First-principles data

RPBE + transition-state theory with r²SCAN vibrations predicts that interstitial Ca in Al4Ca (I4/mmm) (remark: the same calculation in r2SCAN missed its lab check on diffusion in compounds; a lower path may exist) has a log10 of the defect diffusion coefficient along the c axis in cm²/s at 300 °C of -9.9. r²SCAN + transition-state theory with r²SCAN vibrations gives a nickel interstitial in Ni-Al compound Ni₅Al₃ (Cmmm) (with the a axis shorter than b) (remark: this method missed its lab check on diffusion in compounds) a log10 of the defect diffusion coefficient along the a axis in cm²/s at 300 °C of -6.8. r²SCAN + transition-state theory with r²SCAN vibrations gives an adatom of silicon on the C49 HfSi₂(001) surface terminated by both hafnium and silicon (ideal cut) (remark: this method missed its lab check on pure metals' adatoms; uses lower magnetic states in which it wasn't relaxed; this ideal face wouldn't be stable in equilibrium) a log10 D_defect (cm²/s) at 300 °C, ∥ [100] of -6.9. RPBE + transition-state theory with r²SCAN vibrations predicts that the Ni vacancy on Si-terminated fluorite NiSi2(311) (ideal cut, lowest-energy termination) (remark: the same calculation in r2SCAN missed its lab check on pure metals' adatoms; its lowest form is Si vacancy plus Si on Ni's site; a lower path may exist; a lower form of the defect may exist; may depend on the cell's size; this ideal face wouldn't be stable in equilibrium) has a log10 D_defect (cm²/s) at 300 °C, ∥ [01̄1] of -14.6. RPBE + transition-state theory with r²SCAN vibrations predicts that Si_Rh–V_Rh defect complex in rhodium silicide Rh₂Si (Pnma) (remark: the same calculation in r2SCAN missed its lab check on diffusion in compounds) has a log₁₀ of the defect's own diffusivity parallel to b (cm²/s, not multiplied by defect concentration) at 300 °C of -11.1. RPBE + transition-state theory with r²SCAN vibrations gives interstitial W in Al5W (P6322) (remark: the same calculation in r2SCAN missed its lab check on diffusion in compounds; its lowest form is W on Al's site plus Al interstitial; a lower path may exist; may depend on the cell's size) a log10 of the defect diffusivity in the basal plane in cm²/s at 300 °C of -11.3. r²SCAN + transition-state theory with r²SCAN vibrations gives the Ta vacancy on Al/Ta-terminated D022 Al3Ta(112) (ideal cut) (remark: this method missed its lab check on pure metals' adatoms; uses lower magnetic states in which it wasn't relaxed) a log10 D_defect (cm²/s) at 300 °C, ∥ [111̄] of -50.7, a decimal logarithm of the thickness-weighted surface mass diffusivity δD in cm³/s at 100 °C, [111̄] direction, in the stoichiometric crystal of -88.9, a decimal logarithm of the thickness-weighted surface mass diffusivity δD in cm³/s at 300 °C, [111̄] direction, in the stoichiometric crystal of -60.4 and a decimal logarithm of the thickness-weighted surface mass diffusivity δD in cm³/s at 400 °C, [111̄] direction, in the stoichiometric crystal of -52.5. r²SCAN + transition-state theory with r²SCAN vibrations predicts that an aluminum vacancy in Re-Al compound Re₂Al (I4/mmm) (remark: this method missed its lab check on diffusion in compounds) has a log10 of the defect diffusivity in the basal plane in cm²/s at 300 °C of -30.2. PBEsol + transition-state theory with r²SCAN vibrations gives the Ni vacancy on Al/Ni-terminated D513 Ni2Al3(01-11) (ideal cut, lowest-energy termination) (remark: the same calculation in r2SCAN missed its lab check on pure metals' adatoms; a lower path may exist; this ideal face wouldn't be stable in equilibrium) a log10 of the defect diffusion coefficient in cm²/s at 300 °C perpendicular to [100] of -23.8. RPBE + transition-state theory with r²SCAN vibrations predicts that Al–Ti vacancy pair in Al-Ti compound Al₂Ti (Cmmm) (with the a axis shorter than b) (remark: the same calculation in r2SCAN missed its lab check on diffusion in compounds; a lower path may exist) has a log10 of the defect diffusion coefficient along the a axis in cm²/s at 300 °C of -14.0. r²SCAN + transition-state theory with r²SCAN vibrations predicts that Si_ad on Si-terminated I4/mmm Pt₂Si(110) (ideal cut, lowest-energy termination) (remark: this method missed its lab check on pure metals' adatoms; the barrier is too low for transition-state theory) has a log10 D_defect (cm²/s) at 300 °C, ∥ [1̄10] of -4.8, a decimal logarithm of the thickness-weighted surface mass diffusivity δD in cm³/s at 100 °C, [1̄10] direction, in the stoichiometric crystal of -35.5, a decimal logarithm of the thickness-weighted surface mass diffusivity δD in cm³/s at 300 °C, [1̄10] direction, in the stoichiometric crystal of -26.9 and a decimal logarithm of the thickness-weighted surface mass diffusivity δD in cm³/s at 400 °C, [1̄10] direction, in the stoichiometric crystal of -24.5. r²SCAN + transition-state theory with r²SCAN vibrations predicts that the silicon vacancy on the Si/Ti-terminated (010) face of TiSi in the FeB structure (ideal cut) (remark: this method missed its lab check on pure metals' adatoms; uses lower magnetic states in which it wasn't relaxed; this ideal face wouldn't be stable in equilibrium) has a log10 D_defect (cm²/s) at 300 °C, ∥ [001] of -21.7, a decimal logarithm of the thickness-weighted surface mass diffusivity δD in cm³/s at 100 °C, [001] direction, in the stoichiometric crystal of -58.5, a decimal logarithm of the thickness-weighted surface mass diffusivity δD in cm³/s at 300 °C, [001] direction, in the stoichiometric crystal of -41.0 and a decimal logarithm of the thickness-weighted surface mass diffusivity δD in cm³/s at 400 °C, [001] direction, in the stoichiometric crystal of -36.2. RPBE + transition-state theory with r²SCAN vibrations gives Al_Cu–V_Cu defect complex in copper dialuminide (CuAl₂) (I4/mcm) (remark: the same calculation in r2SCAN missed its lab check on diffusion in compounds) a log10 of the defect diffusivity in the basal plane in cm²/s at 300 °C of -13.1. RPBE + transition-state theory with r²SCAN vibrations predicts that a silicon vacancy in trinickel silicide (Ni₃Si) (Pm3̄m) (remark: the same calculation in r2SCAN missed its lab check on diffusion in compounds; uses lower magnetic states in which it wasn't relaxed) has a log10 of the defect diffusion coefficient in cm²/s at 300 °C of -16.9. RPBE + transition-state theory with r²SCAN vibrations predicts that Cu-Al divacancy in Cu2Al3 (P-3m1) (remark: the same calculation in r2SCAN missed its lab check on diffusion in compounds; its lowest form is 2 × Cu vacancy plus Cu on Al's site; a lower path may exist) has a log10 of the defect diffusivity in the basal plane in cm²/s at 300 °C of -9.3. RPBE + transition-state theory with r²SCAN vibrations predicts that the Si adatom on CsCl-structured OsSi(110) with mixed Os–Si termination (ideal cut) (remark: the same calculation in r2SCAN missed its lab check on pure metals' adatoms; this ideal face wouldn't be stable in equilibrium) has a log10 of the defect diffusion coefficient in cm²/s at 300 °C perpendicular to [001] of -5.8. RPBE + transition-state theory with r²SCAN vibrations gives Si_Ir–V_Ir defect complex in iridium monosilicide (IrSi) (Pnma) (remark: the same calculation in r2SCAN missed its lab check on diffusion in compounds; the perfect crystal would probably distort at 0 K; a lower path may exist; the crystal distorts easily, so it may depend on the cell) a log10 of the defect diffusion coefficient along the a axis in cm²/s at 300 °C of -28.3. RPBE + transition-state theory with r²SCAN vibrations gives the Al adatom on Al-terminated D022 Al3Hf(112) (top atoms shifted to the lowest form found in the cut's own cell) (remark: the same calculation in r2SCAN missed its lab check on pure metals' adatoms; uses lower magnetic states in which it wasn't relaxed) a log10 D_defect (cm²/s) at 300 °C, ∥ [111̄] of -8.6, a decimal logarithm of the thickness-weighted surface mass diffusivity δD in cm³/s at 100 °C, [111̄] direction, in the stoichiometric crystal of -26.0, a decimal logarithm of the thickness-weighted surface mass diffusivity δD in cm³/s at 300 °C, [111̄] direction, in the stoichiometric crystal of -20.0 and a decimal logarithm of the thickness-weighted surface mass diffusivity δD in cm³/s at 400 °C, [111̄] direction, in the stoichiometric crystal of -18.3. PBEsol + transition-state theory with r²SCAN vibrations gives the Au vacancy on Al-terminated P21/m AuAl(001) (ideal cut, lowest-energy termination, cell with β = 92°) (remark: the same calculation in r2SCAN missed its lab check on pure metals' adatoms; its lowest form is Au vacancy plus Al on Au's site plus Au on Al's site; a lower path may exist; may depend on the cell's size; may not be converged with the cell's size; this ideal face wouldn't be stable in equilibrium) a log10 of the defect diffusion coefficient in cm²/s at 300 °C perpendicular to [010] of -12.2. RPBE + transition-state theory with r²SCAN vibrations predicts that a nickel interstitial in nickel monosilicide (NiSi) (Pnma) (remark: the same calculation in r2SCAN missed its lab check on diffusion in compounds) has a log10 of the defect diffusion coefficient along the a axis in cm²/s at 300 °C of -18.0. r²SCAN + transition-state theory with r²SCAN vibrations gives an aluminum vacancy in zirconium trialuminide (Al₃Zr) (I4/mmm) (D023 structure) (remark: this method missed its lab check on diffusion in compounds) a log10 of the defect diffusion coefficient along the c axis in cm²/s at 300 °C of -11.7. r²SCAN + transition-state theory with r²SCAN vibrations gives the surface vacancy on fcc Cu(110) (ideal cut) (remark: this method missed its lab check on pure metals' adatoms) a log10 of the defect diffusion coefficient in cm²/s at 300 °C perpendicular to [1̄10] of -9.1, a log₁₀(δD_s,⊥ / cm³ s⁻¹) at 100 °C, perpendicular to [1̄10] of -25.6, a log₁₀(δD_s,⊥ / cm³ s⁻¹) at 300 °C, perpendicular to [1̄10] of -19.7 and a log₁₀(δD_s,⊥ / cm³ s⁻¹) at 400 °C, perpendicular to [1̄10] of -18.1. RPBE + transition-state theory with r²SCAN vibrations predicts that a niobium vacancy in niobium disilicide (NbSi₂) (P6₂22) (remark: the same calculation in r2SCAN missed its lab check on diffusion in compounds; a lower path may exist) has a log10 of the defect diffusivity in the basal plane in cm²/s at 300 °C of -39.9. RPBE + transition-state theory with r²SCAN vibrations predicts that a silicon vacancy in calcium monosilicide (CaSi) (Cmcm) (remark: the same calculation in r2SCAN missed its lab check on diffusion in compounds; a lower path may exist) has a log10 of the defect diffusion coefficient along the a axis in cm²/s at 300 °C of -27.4. RPBE + transition-state theory with r²SCAN vibrations predicts that a rhodium vacancy in rhodium (Rh) (Fm3̄m) (remark: the same calculation in r2SCAN missed its lab check on diffusion in compounds, but not in pure metals) has a log10 of the defect diffusion coefficient in cm²/s at 300 °C of -16.1. RPBE + transition-state theory with r²SCAN vibrations predicts that Hf–Al vacancy pair in Hf-Al compound HfAl (Cmcm) (remark: the same calculation in r2SCAN missed its lab check on diffusion in compounds; a lower path may exist) has a log10 of the defect diffusion coefficient along the c axis in cm²/s at 300 °C of -8.5. PBEsol + transition-state theory with r²SCAN vibrations predicts that interstitial Hf in HfSi (Pnma) (remark: the same calculation in r2SCAN missed its lab check on diffusion in compounds; its lowest form is Hf on Si's site plus Si interstitial; a lower path may exist) has a log10 of the defect diffusion coefficient along the a axis in cm²/s at 300 °C of -17.5. r²SCAN + transition-state theory with r²SCAN vibrations gives a missing aluminum atom on the C2/m CuAl(201̄) surface terminated by a mixed aluminum–copper layer (ideal cut, cell with β = 125°) (remark: this method missed its lab check on pure metals' adatoms; a lower form of the defect may exist; another, rearranged cut of this plane is lower; this ideal face wouldn't be stable in equilibrium) a log10 D_defect (cm²/s) at 300 °C, ∥ [01̄0] of -10.0, a decimal logarithm of the thickness-weighted surface mass diffusivity δD in cm³/s at 100 °C, [01̄0] direction, in the stoichiometric crystal of -35.8, a decimal logarithm of the thickness-weighted surface mass diffusivity δD in cm³/s at 300 °C, [01̄0] direction, in the stoichiometric crystal of -26.6 and a decimal logarithm of the thickness-weighted surface mass diffusivity δD in cm³/s at 400 °C, [01̄0] direction, in the stoichiometric crystal of -24.0. r²SCAN + transition-state theory with r²SCAN vibrations predicts that interstitial Al in Al3Ti (I4/mmm) (D022 structure) (remark: this method missed its lab check on diffusion in compounds) has a log10 of the defect diffusivity in the basal plane in cm²/s at 300 °C of -11.9. RPBE + transition-state theory with r²SCAN vibrations gives Ni vacancy in Al3Ni (Pnma) (remark: the same calculation in r2SCAN missed its lab check on diffusion in compounds; a lower path may exist) a log10 of the defect diffusion coefficient along the c axis in cm²/s at 300 °C of -21.1. RPBE + transition-state theory with r²SCAN vibrations gives the Pt adatom on Al/Pt-terminated fluorite PtAl2(110) (ideal cut) (remark: the same calculation in r2SCAN missed its lab check on pure metals' adatoms; this ideal face wouldn't be stable in equilibrium) a log10 D_defect (cm²/s) at 300 °C, ∥ [1̄10] of -16.9. r²SCAN + transition-state theory with r²SCAN vibrations predicts that an yttrium vacancy in Al-Y compound Al₃Y (P6₃/mmc) (remark: this method missed its lab check on diffusion in compounds; a lower path may exist; an unusually large prefactor, for which the harmonic approximation is untested) has a log10 of the defect diffusivity in the basal plane in cm²/s at 300 °C of -31.4.